Calculated properties

When the protolytic elimination of CH<sub>4</sub> from Ga(CH<sub>3</sub>)<sub>2</sub>(NH<sub>2</sub>) + NH<sub>3</sub> to form Ga(CH<sub>3</sub>)(NH<sub>2</sub>)<sub>2</sub> in the gas phase is calculated with transition-state theory with Eckart tunneling on ωB97M-V//ωB97X-D3(BJ) (remark: this method missed its lab check on rates), the log10 of the rate constant in cm³ molecule⁻¹ s⁻¹ (100 °C, high-pressure limit) is -25.8, the log10 of the rate constant in cm³ molecule⁻¹ s⁻¹ (200 °C, high-pressure limit) is -23.3, the log10 of the rate constant in cm³ molecule⁻¹ s⁻¹ (300 °C, high-pressure limit) is -21.5 and the log10 of the rate constant in cm³ molecule⁻¹ s⁻¹ (400 °C, high-pressure limit) is -20.2. When the band of the Hf-Cl stretch of Cl bonded to Hf (one mode per cell) at the reacting site after the step HfCl4 → HfCl3* + Cl* on W(110)-(2×1)-O with O in threefold hollows at half-monolayer coverage (cell area 1.1 nm²) is calculated with PBEsol (remark: the product may have lower forms), the mean length of the stretching bonds is 2.328 Å. When an In atom (bonded to 5 O at 2.01 to 2.19 Å) in a-In-Ga-O (cation ratio In:Ga = 3:1) (pristine, quenched model 7) is calculated with LAK on r2SCAN geometries (remark: such values missed their lab check, which had only other elements; a learned potential made the glass), the quadrupole coupling C_Q of ¹¹⁵In is -88 MHz. We ran r2SCAN+rVV10 on a shorted capacitor of polar (Pca21) Hf0.5Zr0.5O2 (111) between Rh(111) electrodes (6 cation planes thick, ordered alloy, fcc Rh strained to fit the film, abrupt single-domain model, polarization counted from cubic fluorite, with 1/2 O removed for each outermost cation at its top interface, polarized away from the top interface) (remark: not checked against measurements) and found that its out-of-plane electric field in the film (negative if it opposes the polarization) is 2.4 MV/cm. We ran r2SCAN+rVV10//rev-vdW-DF2 on the reaction Rh(Me-amd)(CO)2* → Rh(CO)2* + Me-amd* on Rh(111) precovered with 11.4 Al per nm² (1.57 nm² cell, Me-amd: N,N'-dimethylacetamidinate) (remark: the same calculation in rev-vdW-DF2 missed its lab check on clean surfaces' barriers; the surface itself rearranges; the layer rearranges into a higher form than its reference, and a lower one may exist; an adsorbed state may be short-lived; it may split as it lands; the layer has a lower arrangement that the search missed; the search may have missed a lower arrangement of the layer; no saddle, as the path falls straight to the products; the slab's lower magnetic state isn't used; the top lies below the separated reactants or products) and found that its energy of the proposed path's top above the adsorbed reactant is -0.07 eV. When O_i near the a-Al<sub>2</sub>O<sub>3</sub>/1L-MoS<sub>2</sub> interface (d = 2.1 Å from interface 1 (a-Al<sub>2</sub>O<sub>3</sub> side), Al_1O_1 neighbour shell at q = +2, Al_2H_1 at q = -2) is calculated with HISS (remark: one site in one model; shallow levels aren't counted; includes a wider rearrangement of the stack; the defect moves or rebonds away from this site), the stable charge with the Fermi level at the VBM of monolayer MoS2 is 2 e and the stable charge with the Fermi level at the CBM of monolayer MoS2 is -2 e. We ran HSE06//r2SCAN+rVV10 on the reaction HF(g) → F(surface) + 1/2 H2(g) on initially bare 4H-SiC(11-20) after adsorption of 7.5 F per nm² (1.07 nm² surface cell) (remark: r2SCAN+rVV10 missed its lab check on metals) and found that its mean reaction energy (from zero up to this coverage) is -1.59 eV. When Pt on a lattice site (PtC) in cubic carbon (space group #227) (most stable configuration of each charge state) is calculated with r²SCAN, the isotropic principal value of the elastic dipole (positive if it expands the crystal) (charge -1, Fermi level at the valence band top) is 43.7 eV. When the attack of H<sub>3</sub>PO<sub>4</sub>(aq) that breaks the Si–N bond of Si(NH<sub>2</sub>)F<sub>2</sub>-N(SiH<sub>3</sub>)<sub>2</sub> (a cluster representing silicon nitride) (with 3 extra explicit water molecules and 1 M etchant, via an associative route) is calculated with LC-ωPBE-D3(BJ)/SMD//B3LYP-D4 (remark: this method missed its lab check), the Gibbs energy of the first intermediate relative to the separated reactants (adduct, 25 °C) is 20.8 kJ/mol. When Ga on Hf's site near the interface of amorphous HfO2 on amorphous In3GaZn2O8 (0.1 Å into the amorphous In3GaZn2O8 from interface 1, at a site bonded to 6 O) is calculated with HSE06 (remark: one site in one model; a metastable level; the glass itself may hold the carrier; this method missed its lab check; includes rebonding), the vertical level above valence band of amorphous In3GaZn2O8 (charge 0 to -1) is 2.71 eV, the relaxation energy after the vertical transition (charge 0 to -1) is 1.78 eV and the mass-weighted displacement ΔQ between the charge states (0/-1) is 8.9 amu^½ Å. When a free-standing 0.45 nm thick (100) film of cubic AlOs (space group #221) (3 atomic planes, top and bottom surfaces terminated by aluminum) is calculated with RPBE on rescaled r2SCAN geometries (remark: the relaxation wasn't fully converged), the largest atomic magnetic moment is 0.16 μB, the lowest atomic magnetic moment (negative if opposed to the largest) is 0.03 μB and the net sum of the atomic magnetic moments (per 3-atom cell) is 0.22 μB. We ran DD-PBE0 on HSE06 geometries on a Hg-on-Ga substitution (HgGa) in zinc-blende gallium phosphide (charge 0, spin 1/2, about Cs symmetry, nucleus: P with 4 Ga at 2.36 Å, 7.84 Å from the atom with the most spin, mean of 2 alike) (remark: probably depends on the cell's size; sensitive to the k-mesh) and found that its net spin on the atom (in its Voronoi cell) is 0.021 electrons. When an O atom (bonded to 1 In and 2 Zn; 3.62 Å from the defect) at an O vacancy holding one H (charge -1; as H on metal; the missing O was bonded to 4 Zn; nearest metals Zn at 1.7 Å, Zn at 1.8 Å, Zn at 1.9 Å, Zn at 2.1 Å and Zn at 3.2 Å) in a-In-Zn-O (cation ratio In:Zn = 1:5) is calculated with LAK on r2SCAN geometries (remark: such values missed their lab check; a learned potential made the glass; it may ionize in a larger cell; metals trap two of the electrons, and in HSE06 such forms are almost never as stable as charge +1), the quadrupole coupling C_Q of ¹⁷O is -3.71 MHz. When antipolar orthorhombic (Pbca) HfO2 with Sc on 12.5% of the cation sites and compensating vacancies on 3.12% of the O sites (clamped to the polar phase's (001) plane at 0% biaxial strain, in its own lowest orientation, one quasi-random Hf28Sc4O62 cell) is calculated with r²SCAN (remark: not checked against measurements), the shortest edge of the pseudocubic cell is 5.041 Å, the middle edge of the pseudocubic cell is 5.070 Å and the longest edge of the pseudocubic cell is 5.220 Å. When the transition state of the gas-phase reaction Mo(cyclo[CH2CHCHCHCHCHCH])(CO)2 + Si(CH3)(OSiH3)3 → Mo(cyclo[CH2CHCHCHCHCHCH])(Si(OSiH3)3)(CH3)(CO)2 (singlet path; second reactant: a molecular model of a methyl; surface modeled: a low-k organosilicate) is calculated with ωB97X-D3(BJ), the Si-C distance (breaking bond) is 1.98 Å, the Si-C Mayer bond order (breaking bond) is 0.76, the Mo-Si distance (forming bond) is 2.67 Å, the Mo-Si Mayer bond order (forming bond) is 0.42, the Mo-C distance (forming bond) is 2.42 Å and the Mo-C Mayer bond order (forming bond) is 0.39. When gaseous ScCl2(OSiMe3) (name: dichloro(trimethylsiloxo)scandium) is calculated with ωB97M-V//ωB97X-D3(BJ), the Sc 3d share of the extra electron's orbital in the relaxed anion is 56 %, the Sc 4s share of the extra electron's orbital in the relaxed anion is 28 %, the share of the extra electron's orbital in the relaxed anion that lies outside the free atoms' occupied shells is 15 % and the root-mean-square radius of the extra electron's orbital in the relaxed anion is 1.7 Å. When HI on the methylcyclopentadienyl-modified Ru(0001) slab (initial MeCp surface density 1.9 per nm²) (surface cell area 1.59 nm²) is calculated with optB88-vdW//rev-vdW-DF2 (remark: the same calculation in rev-vdW-DF2 missed its lab check on clean surfaces), the adsorption energy (negative if bound) is -0.76 eV. When the band of the Hf-O stretch of OH bonded to Hf (mixed with the bend of OH bonded to Hf; 2 modes per cell) at the reacting site before the step O-H* + HfCl4 → O-HfCl3* + HCl on OH-terminated amorphous HfO<sub>2</sub> (6.7 OH nm⁻²) (cell area 1.2 nm²) is calculated with r2SCAN+rVV10 (remark: one small patch, and a learned potential made the glass), the mean length of the stretching bonds is 2.010 Å, the Cartesian force constant between the bond's two atoms (along the bond) is 14.5 eV/Å² and the share of the named motion in the band is 63 %. We ran HSE06-D3(BJ)//r2SCAN+rVV10 on the reaction O-H* + Si(OMe)4 + H2O → O-Si(OMe)3* + MeOH + H2O (first ligand exchange) on low-cristobalite SiO<sub>2</sub>(101) carrying 4.9 single (Q³) SiOH groups per 100 Å² (1.63 nm² supercell) (remark: r2SCAN+rVV10 missed its lab check on barriers; the saddle covers only part of the step) and found that its activation barrier (from the adsorbed state) is 1.29 eV, its transition-state energy (relative to the separated reactants) is -0.60 eV and its reverse barrier (from the adsorbed products) is 1.25 eV. We ran HSE06 on the Fe-S pair (FeGa–SO) in beta-gallium oxide (space group #12) (spin-5/2 center with net charge 0 and roughly C1 symmetry, on the oxygen site surrounded by 3 Ga at 1.91 Å on average and the gallium site surrounded by 6 O at 2.00 Å on average) and found that its net spin on all the Fe atoms is 4.25 electrons, its net spin on all the Ga atoms is 0.04 electrons, its net spin on all the O atoms is 0.57 electrons and its net spin on all the S atoms is 0.14 electrons. We ran PBEsol on platinum grain-boundary diffusion along the CSL Σ5 (210)[001] symmetric tilt boundary in face-centred cubic iridium (remark: the same calculation in r2SCAN missed its lab check) and found that its segregation energy from its most stable site in bulk Ir (negative if bound) is -0.47 eV. We ran G0W0@ωB97X-D3(BJ)//ωB97X-D3(BJ) on gaseous GaBr2I (name: dibromoiodogallium) and found that its binding energy of occupied level 1 (counted from the highest, with levels of like energy grouped) is 10.4 eV. When a Zn atom (bonded to 4 O; 3.76 Å from the defect) at interstitial H (charge -1; as H on metal; nearest metals Zn at 1.6 Å, Zn at 1.7 Å, Zn at 2.8 Å, Zn at 3.1 Å and Zn at 3.2 Å) in a-Ga-Zn-O (cation ratio Ga:Zn = 1:5) is calculated with LAK on r2SCAN geometries (remark: such values missed their lab check; a learned potential made the glass; usually not the lowest form at this charge; includes a lasting rearrangement of the glass), the quadrupole coupling C_Q of ⁶⁷Zn is 46.3 MHz. When the gas-phase dissociative ionization e⁻ + Y(OEt)3 → Y(OEt)2 + OEt⁺ (rearranged) + 2 e⁻ is calculated with B2GP-PLYP-D3(BJ)//ωB97X-D3(BJ) (remark: not checked against measurements), the thermochemical threshold energy at 0 K is 11.00 eV. When an interstitial O atom (O<sub>i</sub>) in wurtzite indium nitride (space group #186) (charge state +1, 1 unpaired electron, free-carrier scattering neglected, defect concentration 1×10²⁰ cm⁻³, directionally averaged) is calculated with HSE06 (partly with r2SCAN force constants) + T-matrix and Boltzmann transport (remark: the same calculation in r2SCAN missed its lab check on dopants that give free carriers; the defect's scattering is probably a little low; leaves out scattering by the defect's spin or reorientation; from a small supercell, whose images affect the defect strongly; rough, as an atom is too loosely held to be harmonic), the lattice thermal conductivity at 300 K (with only the defect's force-constant change, as if it had no mass) is 69.1 W/(m K). We ran ωB97X-V on the TS for the homogeneous vapor-phase exchange of ligands that converts ReCl<sub>5</sub> and BH<sub>3</sub> into ReHCl<sub>4</sub> and BH<sub>2</sub>Cl (step 2 of 2 on the triplet surface) and found that its B-Cl distance (bond that the reaction forms) is 1.77 Å and its B-Cl Mayer bond order (bond that the reaction forms) is 1.16. When a layer of F atoms adsorbed on the (110) surface of Mo<sub>3</sub>Si terminated by Si (4.4 F/nm²) is calculated with rev-vdW-DF2 (remark: this method missed its lab check on pure metals), the mean adsorption energy per F atom (F taken from gaseous HF minus ½ H2, negative if exothermic) is -1.14 eV. We ran LC-ωPBE-D3(BJ)/SMD//B3LYP-D4 with no outer waters on the aqueous conversion of [Cr(NH3)(H2O)5]²⁺ (octahedral, quintet) to [Cr(NH3)(H2O)3]²⁺ (square planar, quintet) (balanced by liquid water) (remark: not checked against measurements) and found that its standard Gibbs energy change at 25 °C is 7.4 kJ/mol. We ran ωB97M-V/SMD//B3LYP-D4 on the aqueous-phase reaction in which the ClO⁻ anion oxidizes the Si-H bond of a Si(SiH<sub>3</sub>)<sub>2</sub>F-H cluster used to model silicon (1 M etchant, +3 explicit H2O, multi-step oxidation) (remark: this method missed its lab check; no saddle was found, so a constrained structure stands in for it) and found that its Gibbs energy of the first transition state relative to the separated reactants (Si-O forms, 25 °C) is 38.6 kJ/mol. We ran PBEsol on P42/nmc-phase ZrO<sub>2</sub> whose cation sites are 18.8% Tb and whose O sites are 4.69% vacant, the vacancies compensating the dopant (fully relaxed, single Zr<sub>26</sub>Tb<sub>6</sub>O<sub>61</sub> SQS) (remark: the same calculation in r2SCAN+rVV10 missed its lab check; the tetragonal cell is distorted, and is tetragonal only on average; nearer to cubic than to tetragonal) and found that its mean static permittivity (at fixed strain) is 36.1, its lowest principal static permittivity (at fixed strain) is 33.8, its middle principal static permittivity (at fixed strain) is 36.3 and its highest principal static permittivity (at fixed strain) is 38.3. We ran r2SCAN-D4//ωB97X-D3(BJ) on the gas-phase dissociative electron attachment e⁻ + ScCp2(SH) → ScCp(SH) + Cp⁻ (remark: not checked against measurements) and found that its thermochemical threshold energy at 0 K is 2.56 eV. We ran r2SCAN+rVV10 on a free-standing α-Al<sub>2</sub>O<sub>3</sub>(0001) slab (corundum, R-3c) with 7 cation layers (2×2 surface cell of 78 Å² with 1 Y on Al sites in the outermost cation layer, unterminated, Miller indices referred to a 4.8 × 4.8 × 13.0 Å cell) (remark: not checked against measurements) and found that its mean change on doping in the bond vectors of cation layer 7 (counted from the face near the dopants) is 0.00 Å.